Simulation summary

r²SCAN run on stillwellite-type BaBAsO5 finished: D_calc = 4.57 g/cm³, decomposition energy (negative if stable) = -17 meV atom⁻¹, crystal binding energy relative to isolated atoms = 5.52 eV atom⁻¹
r²SCAN run on Pt8H (F-43m), no spin finished: D_calc = 20.50 g/cm³, crystal binding energy relative to isolated atoms = 5.24 eV atom⁻¹, density of states at the Fermi level = 1.504 per eV per atom
r2SCAN+rVV10 run on Sr2La2O5 (Cmce) finished: D_calc = 6.24 g/cm³, decomposition energy (negative if stable) = 52 meV atom⁻¹, crystal binding energy relative to isolated atoms = 6.33 eV atom⁻¹
r²SCAN run on AgO (P42/nbc) finished: D_calc = 7.37 g/cm³, crystal binding energy relative to isolated atoms = 2.67 eV atom⁻¹, density of states at the Fermi level = 0.156 per eV per atom [experiment: AgO (P21/c): density = 7.4 g/cm³ (pycnometer)]
r²SCAN run on BaLa4Ag5 (P4/mmm) finished: D_calc = 7.09 g/cm³, decomposition energy (negative if stable) = 19 meV atom⁻¹, crystal binding energy relative to isolated atoms = 3.46 eV atom⁻¹, density of states at the Fermi level = 0.79 per eV per atom
r²SCAN run on weberite-type La3TaO7 (Cmcm) finished: D_calc = 7.14 g/cm³, decomposition energy (negative if stable) = -52 meV atom⁻¹, crystal binding energy relative to isolated atoms = 7.25 eV atom⁻¹
r²SCAN run on hexagonal antiperovskite Ba3BiN finished: D_calc = 6.13 g/cm³, decomposition energy (negative if stable) = -136 meV atom⁻¹, crystal binding energy relative to isolated atoms = 3.68 eV atom⁻¹
r²SCAN run on Pd20Zn3P6 (Fm-3m) finished: D_calc = 9.74 g/cm³, decomposition energy (negative if stable) = 43 meV atom⁻¹, crystal binding energy relative to isolated atoms = 4.16 eV atom⁻¹, density of states at the Fermi level = 0.35 per eV per atom
r²SCAN run on SrCr2O7 (P42/nmc) finished: D_calc = 3.38 g/cm³, decomposition energy (negative if stable) = -4 meV atom⁻¹, crystal binding energy relative to isolated atoms = 5.07 eV atom⁻¹
r2SCAN+rVV10 run on zinc-blende ZnS (F-43m) finished: D_calc = 4.18 g/cm³, crystal binding energy relative to isolated atoms = 3.35 eV atom⁻¹ [experiment: density = 4.1 g/cm³ (sphalerite), cohesive energy = 3.17 eV per atom (β, 298 K)]
r²SCAN run on palladium metaarsenate (P-31m) finished: D_calc = 6.15 g/cm³, decomposition energy (negative if stable) = -22 meV atom⁻¹
r²SCAN run on Zr3TaC4 (Pm-3m) finished: D_calc = 8.35 g/cm³, decomposition energy (negative if stable) = 26 meV atom⁻¹, crystal binding energy relative to isolated atoms = 7.87 eV atom⁻¹, density of states at the Fermi level = 0.20 per eV per atom
r²SCAN run on thorium titanate (C2/m) finished: D_calc = 6.06 g/cm³, decomposition energy (negative if stable) = 0 meV atom⁻¹, crystal binding energy relative to isolated atoms = 7.21 eV atom⁻¹ [experiment: density = 6.13 g/cm³ (synthetic, calcined hydroxides, X-ray diffraction)]
r2SCAN+rVV10 run on Ga2SiS (I-42d) finished: D_calc = 3.89 g/cm³, decomposition energy (negative if stable) = 56 meV atom⁻¹, crystal binding energy relative to isolated atoms = 3.82 eV atom⁻¹
r²SCAN run on Li7Hg2 (P-3m1) finished: D_calc = 4.77 g/cm³, decomposition energy (negative if stable) = 5 meV atom⁻¹, crystal binding energy relative to isolated atoms = 1.58 eV atom⁻¹, density of states at the Fermi level = 0.44 per eV per atom
r²SCAN run on Ce3Al4Si6 (P-3m1) finished: D_calc = 4.24 g/cm³, decomposition energy (negative if stable) = -1 meV atom⁻¹, crystal binding energy relative to isolated atoms = 4.67 eV atom⁻¹, density of states at the Fermi level = 0.43 per eV per atom